Simulation summary

Formula	Space group	Method	Remark	Formation energy from the elements [eV/atom]	measured
Hf3ZrCN3	R3m	PET-OMat-S (machine-learned potential)	-	-1.63	-
Al2Ga3InN6	No. 8	PET-OMat-S (machine-learned potential)	-	-0.70	-
Ti6BSi2	No. 189	PBE	-	-0.66	-
GaIn3P3Sb	No. 6	LDA	-	-0.16	-
Mg3ZnSe4	P3m1	PBEsol	doubtful: it includes the strain energy of another functional's geometry	-1.06	-
TaVC2	No. 10	LAK	doubtful: it includes the strain energy of another functional's geometry	-0.56	-
Li3In	Fm-3m	PET-MAD-S 1.6 (machine-learned potential)	-	-0.28	-
LiCu5	P6/mmm	PBE	-	0.03	-
AlGaIn2Se6	No. 146	SCAN	doubtful: it includes the strain energy of another functional's geometry	-0.60	-
OsFe2Pt	P4/mmm	SevenNet-l3i5 (machine-learned potential)	doubtful: it relaxed to a cell whose proportions differ from the given one's by over 8%	0.01	-
Re2CrO9	No. 123	WC	doubtful: it includes the strain energy of another functional's geometry	-1.61	-
CSi5	No. 38	PET-MAD-S 1.6 (machine-learned potential)	-	0.30	-
Ga5P3As2	No. 160	SevenNet-l3i5 (machine-learned potential)	-	-0.39	-
V2Cr2O3F9	C2	PBE+U	-	-2.84	-
Al2BiLaO6	No. 132	PBE+D3	doubtful: it includes the strain energy of another functional's geometry	-2.73	-
Pb2LaNaO6	No. 123	PBEsol	-	-1.57	-
Sn4Pd3Au	No. 12	MACE-MPA-0 (machine-learned potential)	-	-0.44	-
wurtzite indium monoantimonide	-	PBEsol	-	-0.07	InSb (zincblende, F-43m): formation enthalpy = -29.3 kJ/mol (298 K)
Hg5S4Se	Immm	PBE	-	0.04	-
Sr2PbTiO6	P4mm	LDA	doubtful: it includes the strain energy of another functional's geometry	-2.71	-
ReMoSe4	No. 187	MACE-MPA-0 (machine-learned potential)	doubtful: it includes the strain energy of another functional's geometry	-0.38	-
CdZnO2	P3m1	LDA	-	-1.46	-
PtMn3O	No. 115	r2SCAN	-	-0.95	-
In2Cd3GeO8	No. 8	PBEsol	-	-1.40	-